Calculated properties

Crystal & Symmetry & System & Method & Remark & Result \\
\hline
gas-phase dissociative ionization e⁻ + Sb(OEt) → Sb + OEt⁺ (rearranged) + 2 e⁻ & - & - & CCSD(T)//ωB97X-D3(BJ) & not checked against measurements & thermochemical threshold energy at 0 K 8.76 eV \\
non-polar orthorhombic (Pbcn) HfO2 with Y on 12.5% of the cation sites and F on 6.25% of the anion sites & - & stress-free, one quasi-random Hf28Y4O60F4 cell & DFT-r2SCAN & not checked against measurements & shortest edge of the pseudocubic cell 4.977 Å; middle edge of the pseudocubic cell 5.245 Å; longest edge of the pseudocubic cell 5.714 Å \\
Mg at the Σ13 (510)[001] symmetric tilt grain boundary in fcc Cu & - & most open Cu substitutional site, solute coverage 1/0.98 nm⁻² & DFT-r2SCAN & this method missed its lab check & segregation energy from a substitutional site in bulk Cu (negative if bound) -1.03 eV \\
amorphous In-Ga-Zn oxide (In:Ga:Zn = 4:2:3) & - & O atom (bonded to 1 In, 1 Ga and 2 Zn; 3.80 Å from the defect) at interstitial H (charge +1; as a hydroxyl; nearest metals Zn at 2.3 Å, Zn at 2.6 Å, Zn at 2.7 Å, In at 2.8 Å and In at 2.8 Å) & DFT-r2SCAN & such values missed their lab check; a learned potential made the glass & quadrupole coupling C_Q of ¹⁷O -1.68 MHz; field-gradient asymmetry η 0.63 \\
In-Ga-Zn oxide (amorphous, 3:1:2 metal atomic ratio) & - & O atom (bonded to 1 Ga and 2 Zn at 1.79 to 2.05 Å), undefected host, quenched structure no. 4 & HSE06 on r2SCAN geometries & such values missed their lab check; a learned potential made the glass & quadrupole coupling C_Q of ¹⁷O -2.32 MHz \\
a free-standing (001) film of 6 cation layers cut from monoclinic (P21/c) HfO2 & - & with 1 NH3 taken up on each face per 26 Å² cell & r2SCAN+rVV10 & not checked against measurements; sensitive to the arrangement of H & mean bond length of NH2 bound to 2 cations (at the face with the higher vacuum level) 2.25 Å; mean Bader charge of NH2 bound to 2 cations (at the face with the higher vacuum level) -0.58 e; mean bond length of O bound to 2 cations (at the face with the higher vacuum level) 2.00 Å; mean Bader charge of O bound to 2 cations (at the face with the higher vacuum level) -1.26 e; mean bond length of O bound to 3 cations (at the face with the higher vacuum level) 2.11 Å; mean Bader charge of O bound to 3 cations (at the face with the higher vacuum level) -1.32 e \\
CH3CH2CH* → CH3CH2C* + H* on Ru(10-11) & - & - & rev-vdW-DF2 & this method missed its lab check & activation barrier from the adsorbed reactant 0.20 eV \\
elementary step SiH2N(CH3)2* → N(CH3)2* + SiH2* over silicon-terminated ZrSi2(021) indexed with c < a < b & - & - & harmonic transition-state theory on r2SCAN+rVV10//rev-vdW-DF2 & the same calculation in rev-vdW-DF2 missed its lab check on barriers & log10 of the forward rate constant in s⁻¹ (200 °C) 6.2; log10 of the forward rate constant in s⁻¹ (300 °C) 7.1; log10 of the forward rate constant in s⁻¹ (400 °C) 7.8; log10 of the backward rate constant in s⁻¹ (300 °C, per site at unit coverages) 2.2 \\
HCl* + O* → OH* + Cl* on tetragonal WSi2 (112), Si-terminated surface & - & - & rev-vdW-DF2 & this method missed its lab check; the surface itself rearranges; a lower minimum lies just before the saddle; the top lies below the separated reactants or products & activation barrier from the separately adsorbed reactants -0.06 eV \\
Al & Fm-3m, cubic & (111) cleavage with C occupying interstitial sites on the fracture plane, C coverage 3.63 atoms nm⁻² or 1 per 4 primitive 1×1 cells, no net cell charge, cleavage through a 2.30 Å interlayer gap & RPBE on rescaled r2SCAN geometries & not checked against measurements & change in the relaxed work of separation per C atom (its segregation energy from the crystal to the new surface, negative if it embrittles) -0.28 eV; relative change in the relaxed work of separation (from the pure crystal's) -10.4 %; relaxed work of separation (both faces together) 1.356 J/m² \\
bond-breaking step MoO2* → MoO* + O* on oxygen-precovered molybdenum (110), 10.7 O nm⁻² & - & slab cell with a surface area of 1.12 nm² & r2SCAN+rVV10//rev-vdW-DF2 & the same calculation in rev-vdW-DF2 missed its lab check on clean surfaces' barriers; the layer has a lower arrangement that the search missed; the barrier may be too high, as the path starts above the reactants' lowest state; the saddle has no imaginary mode on a rigid slab; the layer rearranges into a higher form than its reference, and a lower one may exist; the barrier may be too low, as DFT didn't follow the whole path; the clean surface's value is doubtful & energy of the transition state less that on the clean surface, both relative to the gas 2.97 eV \\
SiBCN glass (H atomic fraction 8%, model stoichiometry Si28B24N54C8H10) & - & reaction B-C + H2O → B-OH + H-C of one molecule with one B-C bond, for a representative 1.6 Å bond between the B under attack (bound to 2 N, 1 C) and the leaving-group C (bound to 4 B, at 108°, 118° and 119° to the bond) & rev-vdW-DF2 on r2SCAN+rVV10 geometries & not checked against measurements; the glass is a bond-switching model; this glass's gap and easiest reactions may be those of defects & energy of the molecule beside the bond before it reacts (relative to the free gas and the empty glass) -0.47 eV \\
β-Si3N4(0001) with 6.0 × 10¹⁴ F/cm² and 6.0 × 10¹⁴ NH/cm² & - & etch step (*N)2(*NH)SiF + HF(g) + H2O(g) → (*N)2SiF2···*NH2 + H2O(g) (HF adding across the Si-N back bond (to *NH), with H2O as the proton's relay), A_cell = 1.50 nm² & r2SCAN+rVV10 & this method missed its lab check on barriers & activation barrier (from the adsorbed state) 1.28 eV; transition-state energy (relative to the separated reactants) 0.21 eV; reverse barrier (from the adsorbed products) 0.44 eV \\
In-Ga-Zn oxide (amorphous, 2:3:1 metal atomic ratio) & - & Ga atom (bonded to 4 O and 1 H; to 5 O without the defect; 1.92 Å from the defect) at interstitial H (charge -1; as H on metal; nearest metals Ga at 1.5 Å, Ga at 1.9 Å, Ga at 3.1 Å, Ga at 3.6 Å and In at 3.8 Å) & DFT-r2SCAN & such values missed their lab check; a learned potential made the glass; usually not the lowest form at this charge; includes a lasting rearrangement of the glass & quadrupole coupling C_Q of ⁷¹Ga -26.2 MHz; field-gradient asymmetry η 0.18 \\
aqueous conversion of [Cu(C2H3N)(H2O)3]⁺ (tetrahedral, singlet, ligand bound by 1 N) to [Cu(C2H3N)(H2O)2]⁺ (T-shaped, singlet, ligand bound by 1 N) & - & balanced by liquid water; ligand, in any protonation state: acetonitrile & ωB97M-V/SMD//B3LYP-D4 with 12 explicit outer waters and a learned potential's vibrations & not checked against measurements; unsure by about 10 kJ/mol & standard Gibbs energy change at 25 °C 11.0 kJ/mol \\
gaseous HfF & - & name: hafnium monofluoride & ωB97M-V without VV10//ωB97X-D3(BJ) & not checked against measurements & mean static electronic polarizability 12.3 Å³ \\
self-trapped holes (a peroxide at charge +2) in amorphous In2O3 & - & on atoms within a few Å of an O site at the top of the valence band, originally bonded to In at 2.09 Å, In at 2.15 Å, In at 2.25 Å & DD-PBE0 & a learned potential made the glass; not checked against measurements, and a related check on crystals missed; a single hole may be bound too weakly; one site in one model; includes a lasting rearrangement of the glass & effective correlation energy U -0.66 eV \\
manganese at the coherent interface between copper (111) and bilayer hexagonal BN & - & 0.66 nm² of interface per solute atom, surface cell ratio 1:1, relative rotation 0°, residual BN strain 0.7% / 0.7% & rev-vdW-DF2 & not checked against measurements; an idealized interface, with no sites tried inside the BN & segregation energy from a substitutional site in bulk Cu (negative if bound) (most stable site) 0.09 eV \\
the gas-phase dissociative ionization e⁻ + AlCl2Br → AlClBr + Cl⁺ + 2 e⁻ & - & - & B2GP-PLYP-D3(BJ)//ωB97X-D3(BJ) & not checked against measurements & thermochemical threshold energy at 0 K 17.73 eV \\
As1 Ga1 & F-43m, cubic & He in an interstitial site at the intrinsic (111) stacking fault, q = 0 & r2SCAN (VASP) & - & Bader charge of He (on the lowest site in the fault) -0.1 e; shortest He-Ga distance (on the lowest site in the fault) 2.612 Å; Bader charge of He (far from the fault) -0.1 e; shortest He-Ga distance (far from the fault) 2.500 Å; relaxation volume (far from the fault) 4.2 Å³ \\
isolated system of one neutral zinc atom and one neutral rhenium atom & - & most stable electronic state found, plus sign indicates excess positive charge on the Re side & scalar-relativistic r2SCAN & - & dipole moment (0.8 Å apart) 4.01 D; dipole moment (0.9 Å apart) 3.95 D; dipole moment (1 Å apart) 3.68 D; dipole moment (1.1 Å apart) 3.62 D; dipole moment (1.2 Å apart) 3.13 D; dipole moment (1.3 Å apart) 2.67 D \\
the sublimation 1/2 Ta2Cl10(s) → TaCl5(g) & - & molecular crystal, space group C2/m, 3 formula units per primitive cell & rev-vdW-DF2 & this method missed its lab check on differences between like compounds; probably too high, as the crystal has no thermal expansion or disorder & sublimation entropy at 298 K and 1 bar 189 J/(mol K) \\
Ag & Fm-3m, cubic & fully relaxed (110)[1-10] shear deformation & DFT-r2SCAN & this method missed its lab check; so low a stress is rough, and there may be a later peak & ideal shear strength (first peak of the true stress) 1.37 GPa; ratio of the ideal strength to the shear modulus 0.096 \\
electron-attachment-induced fragmentation of vapor-phase PbH3 into PbH2⁻ and neutral H & - & - & r2SCAN-D4//ωB97X-D3(BJ) & not checked against measurements & thermochemical threshold energy at 0 K 0.28 eV \\
thermal ALD of Mo3Si on Si-terminated Mo3Si(110) from Mo(PF3)6, then SiH3N(CH3)2 & - & doses: 10 Pa for 2 s then 100 Pa for 10 s, with 5 s purges & a mean-field microkinetic model on r2SCAN+rVV10//rev-vdW-DF2 (worse than guessing on published processes) & this model missed its lab check; saturation is unsure, as dense layers rebuild the surface; no growth of Mo3Si, with solid SiC favoured; that may be false, as this functional puts deposition too far uphill & net Mo growth per cycle (100 °C) 0.00 atoms/nm²; net Si growth per cycle (100 °C) 0.00 atoms/nm²; net Mo growth per cycle (200 °C) 0.00 atoms/nm²; net Si growth per cycle (200 °C) 0.00 atoms/nm² \\
amorphous In-Ga-Zn oxide (In:Ga:Zn = 3:1:1) & - & O atom (bonded to 3 In and 1 Zn at 2.02 to 2.61 Å), defect-free, quenched sample 4 & r2SCAN with semicore states & such values missed their lab check; a learned potential made the glass & quadrupole coupling C_Q of ¹⁷O 3.15 MHz \\
hydroxylated monoclinic ZrO2(-111) with 4.5 bridging OH nm⁻² & - & reaction [C4H11O3P]* + Ru(tmm)(CO)3 → [C4H11O3P]Ru(tmm)(CO)2* + CO (Ru(tmm)(CO)3 = tricarbonyl(trimethylenemethane)ruthenium) at a full inhibitor layer of butylphosphonic acid (bound by BuPO3H2 + OH* → PC4H10O3* + H2O; 4.5 per nm²), less one molecule per cell,, in-plane cell area 1.33 nm² & r2SCAN+rVV10 & not checked against measurements; the reference layer relaxed to a lower form & reaction energy (from the separated reactants to the adsorbed products) 1.43 eV; reaction energy (from the separated reactants to the separated products) 1.69 eV \\
P2O5-SiO2 glass with an atomic ratio Si:P of 8:1 (model composition Si32P4O74) & - & reaction P-O + NH3 → P-NH2 + H-O of one molecule with one P-O bond, at one 1.58 Å bond selected for low product energy, attacked P coordinated by 4 O, leaving O by 1 P and 1 Si, P–O–Si angle 147° & r2SCAN on r2SCAN+rVV10 geometries & barely checked against measurements; the glass is a bond-switching model; other bonds change too; probably about 0.2 eV too low, to judge by coupled cluster on molecules; the highest of 2 saddles; the H passes by way of another atom; includes the molecule's move from another atom, where it may react more easily; a higher saddle may lie on the way & activation barrier (from the molecule's lowest state beside the bond) 1.63 eV \\
the reactant complex of the gas-phase oxidative addition Ir(acac) + H2O → IrH(acac)(OH) & - & singlet; acac: acetylacetonate & ωB97M-V//ωB97X-D3(BJ) & not checked against measurements & enthalpy at 298 K relative to the separated reactants -109.2 kJ/mol \\
SiCl2I* decomposition to SiClI* + Cl* on the Si termination of C49-TiSi2(021) in the a < c < b cell setting & - & - & harmonic transition-state theory on RPBE//rev-vdW-DF2 & the barrier may be far too high, as the path may not begin at the reactant's lowest pose & log10 of the backward rate constant in s⁻¹ (300 °C, per site at unit coverages) 2.1 \\
Al3 Y1 & P63/mmc, hexagonal & aluminum self-interstitial, lowest-energy non-dumbbell interstitial found, in an open site & RPBE + dilute-defect thermodynamics & not checked against measurements & effective (Arrhenius) formation energy at 300 °C (stoichiometric crystal) 3.05 eV; effective (Arrhenius) formation energy at 300 °C (0.2 at.% excess Al) 2.69 eV; effective (Arrhenius) formation energy at 300 °C (0.2 at.% excess Y) 3.70 eV \\
HfCp2Me2 adsorbed on TiN(111), with a full layer of O in the places of the next N & - & adsorbed as the whole molecule, 1.08 per square nanometre & r2SCAN+rVV10 & an idealized termination; a bond of the surface opens & shortest bond from adsorbate C to surface Ti 2.21 Å; largest change in Hf-C bond length on adsorption 0.165 Å; largest change in C-H bond length on adsorption -0.010 Å \\